Calculated properties

Within r2SCAN+SOC, substitutional Ag on the Zn site (AgZn) in kesterite copper zinc germanium sulfide (1 out of 4) is found to have a ΔE$_{sub}$ of 1.76 eV. Within optB88-vdW, substitutional Bi on the Sb site (BiSb) in rhombohedral NiSnSb (space group R-3m, no. 166) (1 out of 8) (remark: doubtful: it includes the strain energy of another functional's geometry) is found to have a ΔE$_{sub}$ of 0.15 eV. Within DFT (PBEsol), O substituting for N in Zr4AlN2 (space group Cmcm) (1 in 8) (remark: doubtful: it relaxed to a cell whose proportions differ from the given one's by over 8%) is found to have a ΔE$_{sub}$ of -1.48 eV. Within PBEsol+D3(BJ), Zn substituting for Ga (next to 1 P and 3 Sb) in Ga4Al2P3Sb3 (space group Pm) (1 in 8) (remark: doubtful: it includes the strain energy of another functional's geometry) is found to have a ΔE$_{sub}$ of 0.34 eV. Substitutional Sb on the Ti site (SbTi) in hexagonal trititanium aluminide (space group P6$_{3}$/mmc, no. 194) (1 out of 18) was studied in DFT (PBEsol), where its ΔE$_{sub}$ equals -0.21 eV. Substitutional C on the N site (CN) in tetragonal CaRhN (space group P4/mmm, no. 123) (1 out of 8) was studied in r2SCAN meta-GGA, where its ΔE$_{sub}$ equals 1.65 eV. Within SOGGA, substitutional La on the Sr site (LaSr) in orthorhombic Sr$_{2}$Au$_{4}$Ge$_{3}$Sb (space group C222, no. 21) (1 out of 6) (remark: doubtful: it includes the strain energy of another functional's geometry) is found to have a ΔE$_{sub}$ of -0.58 eV. Within r2SCAN meta-GGA, substitutional Na on the Ca site (NaCa) (12-fold site) in trigonal Ca$_{3}$Pd$_{9}$B$_{2}$Sn (space group P-3m1, no. 164) (1 out of 6) is found to have a ΔE$_{sub}$ of 1.61 eV. Within DFT (PBEsol), substitutional Lu on the Sc site (LuSc) in tetragonal Sc$_{4}$TiAl$_{3}$ (space group P4/mmm, no. 123) (1 out of 16) is found to have a ΔE$_{sub}$ of 0.21 eV. Within DFT (PBEsol), substitutional Ni on the Fe site (NiFe) in tetragonal TiFePt$_{2}$ (space group P4/mmm, no. 123) (1 out of 8) (remark: doubtful) is found to have a ΔE$_{sub}$ of -0.21 eV. Substitutional Pb on the Na site (PbNa) in tetragonal ordered Cs$_{0.5}$Rb$_{0.5}$NaS (space group P4mm, no. 99) (1 out of 8) was studied in mBEEF (remark: doubtful: it includes the strain energy of another functional's geometry), where its ΔE$_{sub}$ equals 3.13 eV. Within r2SCAN meta-GGA, substitutional Pb on the In site (PbIn) (site 1 of 3) in monoclinic Ag$_{3}$In$_{2}$GaSe$_{6}$ (space group C2, no. 5) (1 out of 4) is found to have a ΔE$_{sub}$ of 1.26 eV. Substitutional Zn on the Al site (ZnAl) in cubic W$_{3}$Al (space group Pm-3n, no. 223) (1 out of 8) was studied in MACE-MPA-0 (machine-learned potential), where its ΔE$_{sub}$ equals 1.03 eV. Substitutional Sn on the Mg site (SnMg) in tetragonal Ba$_{2}$MgGa$_{7}$ (space group P-4m2, no. 115) (1 out of 4) was studied in HSE06 hybrid DFT, where its ΔE$_{sub}$ equals -0.11 eV. Within r2SCAN+D4, substitutional Au on the Cd site (AuCd) (next to 4 Se) in monoclinic ordered Cd$_{0.6}$Zn$_{0.4}$Se$_{0.4}$Te$_{0.6}$ (space group Cm, no. 8) (1 out of 9) (remark: doubtful: it includes the strain energy of another functional's geometry) is found to have a ΔE$_{sub}$ of 2.32 eV. Within r2SCAN+SOC, Au substituting for Pt (site 2 of 2) in Pt2Cu4Al9 (space group R3) (1 in 4) is found to have a ΔE$_{sub}$ of 1.91 eV. Zn substituting for Ga (site 1 of 2) in Ga2AlAs3 (space group C2221) (1 in 8) was studied in PET-MAD-S 1.6 (machine-learned potential), where its ΔE$_{sub}$ equals 0.53 eV. Substitutional Mo on the In site (MoIn) in beta-indium monoselenide (1 out of 16) was studied in r2SCAN+D3(BJ), where its ΔE$_{sub}$ equals 2.81 eV. Substitutional Nb on the Pt site (NbPt) in monoclinic Sr$_{3}$CuPtO$_{6}$ (space group C2/c, no. 15) (1 out of 4) was studied in optPBE-vdW (remark: not the ground state; doubtful: it includes the strain energy of another functional's geometry), where its ΔE$_{sub}$ equals -7.21 eV. Within DFT (PBEsol), substitutional Ru on the Rh site (RuRh) in cubic Rh$_{2}$CuGe (space group Fm-3m, no. 225) (1 out of 16) (remark: doubtful) is found to have a ΔE$_{sub}$ of 0.72 eV. Substitutional As on the N site (AsN) in rock-salt aluminum nitride (1 out of 27) was studied in PET-OMat-S (machine-learned potential), where its ΔE$_{sub}$ equals 8.15 eV. Within DFT (PBEsol), substitutional Si on the P site (SiP) in monoclinic BaAs$_{2}$P (space group C2/m, no. 12) (1 out of 8) is found to have a ΔE$_{sub}$ of 0.79 eV. Substitutional Te on the Ga site (TeGa) (site 1 of 2) in hexagonal gallium(III) sulfide (1 out of 12) was studied in DFT-LDA (remark: doubtful: it includes the strain energy of another functional's geometry), where its ΔE$_{sub}$ equals 2.87 eV. Within PET-OMat-S (machine-learned potential), substitutional Si on the Al site (SiAl) in tetragonal AuAl (space group I4/mcm, no. 140) (1 out of 16) is found to have a ΔE$_{sub}$ of 0.67 eV. Within PET-OMat-S (machine-learned potential), substitutional Na on the Te site (NaTe) (4-fold site) in tetragonal digallium pentatelluride (space group I4/m, no. 87) (1 out of 20) is found to have a ΔE$_{sub}$ of -1.19 eV. Within optB88-vdW, substitutional Li (LiW) in tungsten (1 out of 32) (remark: doubtful: it includes the strain energy of another functional's geometry) is found to have a ΔE$_{sub}$ of 1.34 eV. Within HSE06 hybrid DFT, substitutional In on the Ca site (InCa) (site 1 of 2) in rhombohedral NaCa$_{2}$AgBr$_{6}$ (space group R3, no. 146) (1 out of 6) (remark: doubtful: it includes the strain energy of another functional's geometry) is found to have a ΔE$_{sub}$ of 4.69 eV. Within PBEsol+D3(BJ), Au substituting for Cu in CuC4NH3I (space group P-1) (1 in 4) (remark: doubtful: it includes the strain energy of another functional's geometry) is found to have a ΔE$_{sub}$ of 0.82 eV. Within HSE06 hybrid DFT, substitutional O on the N site (ON) (site 2 of 6) in trigonal ScGaAl$_{4}$N$_{6}$ (space group P3m1, no. 156) (1 out of 24) (remark: doubtful: it includes the strain energy of another functional's geometry) is found to have a ΔE$_{sub}$ of -0.72 eV. Substitutional Al on the Co site (AlCo) in rhombohedral La$_{3}$CoBi (space group R-3m, no. 166) (1 out of 7) was studied in r2SCAN+rVV10, where its ΔE$_{sub}$ equals 2.07 eV. Substitutional Co on the Ni site (CoNi) (12-fold site) in tetragonal Ni$_{5}$InP (space group P4/mmm, no. 123) (1 out of 20) was studied in HSE06 hybrid DFT, where its ΔE$_{sub}$ equals 1.47 eV. Within r2SCAN+SOC, substitutional Si on the Ga site (SiGa) in rhombohedral Hf$_{2}$GaC (space group R3m, no. 160) (1 out of 7) (remark: doubtful: it includes the strain energy of another functional's geometry) is found to have a ΔE$_{sub}$ of 0.04 eV.